Calculated properties

Formula  Space group  Case  Theory  Remark  Result
Nb2Ti3V4  P-3m1, No. 164  +2% (0001) biaxial strain  DFT-r2SCAN  -  density of electronic states g(E) within roughly 0.2 eV on either side of the Fermi level 1.090 states/eV per atom; E_strain 6.656 meV per atom; mean in-plane stress σ∥ (positive = tensile) 3.546 GPa
LaPtGaSi  Cmcm, No. 63  -  DFT (LDA)  -  density of electronic states g(E) within roughly 0.2 eV on either side of the Fermi level 0.442 states/eV per atom
RuPt4Ni3  I4/mmm, No. 139  -  r²SCAN+rVV10  -  volume per atom 13.3 Å³ per atom
Rh3AgCu2Al2  Pmmm, No. 47  +1.6% axial strain along [010] at fixed cross-section  DFT-HSE06  -  density of electronic states g(E) within roughly 0.2 eV on either side of the Fermi level 0.213 states/eV per atom; E_strain 3.083 meV per atom; longitudinal stress in uniaxial tension (+) or compression (−) 4.416 GPa
Hf3Sn  P63/mmc, No. 194  -  vdW-DF-cx  -  density of electronic states g(E) within roughly 0.2 eV on either side of the Fermi level 0.744 states/eV per atom
C3HBrTe3  P21/c, No. 14  under an applied pressure of 4 GPa  HSE06+D3(BJ)  -  theoretical E_gap 1.04 eV
NaCuIn2Se4  I-42m, No. 121  -  DFT (LDA)  doubtful: it includes the strain energy of another functional's geometry  E_f -0.54 eV atom⁻¹
W4SeTe7  Pm, No. 6  -  DFT-r2SCAN  doubtful: it includes the strain energy of another functional's geometry  E_f -0.14 eV atom⁻¹
AmBi  R-3m  -  HISS  -  density of electronic states g(E) within roughly 0.4 eV on either side of the Fermi level 0.722 states/eV per atom; largest local magnetic moment (spin contribution) 6.586 μB
FeCo2Al4  I4/mmm  -  r²SCAN-L  -  density of electronic states g(E) within roughly 0.2 eV on either side of the Fermi level 0.335 states/eV per atom; largest local magnetic moment (spin contribution) 0.691 μB
Sn2Si3  Imma, No. 74  -  LAK  doubtful: it includes the strain energy of another functional's geometry  E_f 0.21 eV atom⁻¹
TaMoSSe3  P-3m1  at 8 GPa  r²SCAN+rVV10  -  volume per atom 18.6 Å³ per atom
BSiAsN4  R3, No. 146  -  N12  -  me* 1.02 m_e
MgSnP2O8  C2/m  +1% biaxial strain in the (010) plane  DFT-PBEsol  -  theoretical lowest direct bandgap 2.947 eV
Ir5Ag  P4/mmm, No. 123  -  PET-OMAD-S (machine-learned potential)  without LO-TO splitting  highest phonon wavenumber at q = 0 (without LO–TO splitting) 204 cm⁻¹
C3H3N7S3  P-1, No. 2  under an applied pressure of 4.5 GPa  r²SCAN+rVV10  -  harmonic average of the effective mass of holes over crystal directions 1.747 m_e